Simulation summary

Ga7Pt8Sn9 (F-43m), ISPIN = 1 by r2SCAN -> mass density 10.63 g/cm³, cohesive energy 4.47 eV atom⁻¹, D(EF) 0.304 per eV per atom
Al2CTi6 (Fm-3m) by r2SCAN -> mass density 4.21 g/cm³, energy relative to competing phases 48 meV/atom, cohesive energy 5.22 eV atom⁻¹, D(EF) 1.16 per eV per atom
C15 TaV2 (Fd-3m) by r2SCAN -> mass density 10.50 g/cm³, energy relative to competing phases 15 meV/atom, cohesive energy 5.85 eV atom⁻¹, D(EF) 1.72 per eV per atom
GaPt2Sr3 (Cmcm) by r2SCAN -> mass density 7.08 g/cm³, energy relative to competing phases 20 meV/atom, cohesive energy 4.07 eV atom⁻¹, D(EF) 0.49 per eV per atom
LaMg2Si2 (P4/mmm) by r2SCAN -> mass density 3.74 g/cm³, energy relative to competing phases -28 meV/atom, cohesive energy 3.87 eV atom⁻¹, D(EF) 0.30 per eV per atom
Al8C3STa12 (R32), ISPIN = 1 by r2SCAN -> mass density 11.21 g/cm³, cohesive energy 6.75 eV atom⁻¹, D(EF) 0.415 per eV per atom
Ga5HfMn2 (I4/mmm) by r2SCAN -> mass density 8.66 g/cm³, energy relative to competing phases 7 meV/atom, cohesive energy 3.69 eV atom⁻¹, D(EF) 0.32 per eV per atom
silver orthothiophosphate (Ag3PS4) (Pmn2_1) by r²SCAN+rVV10 -> mass density 4.80 g/cm³, energy relative to competing phases -16 meV/atom, cohesive energy 3.42 eV atom⁻¹
C36CuSi35 (P3m1) by r2SCAN -> mass density 3.29 g/cm³, energy relative to competing phases 69 meV/atom, cohesive energy 6.35 eV atom⁻¹
CoSiZr (Pnma) by r²SCAN+rVV10 -> mass density 6.73 g/cm³, energy relative to competing phases -36 meV/atom, cohesive energy 6.09 eV atom⁻¹, D(EF) 0.45 per eV per atom
InLa2Ni2 (P4/mbm) by r2SCAN -> mass density 7.51 g/cm³, energy relative to competing phases 16 meV/atom, cohesive energy 4.35 eV atom⁻¹, D(EF) 0.68 per eV per atom
Ti2Si3 (Immm) by r2SCAN -> mass density 4.07 g/cm³, cohesive energy 5.19 eV atom⁻¹, D(EF) 0.251 per eV per atom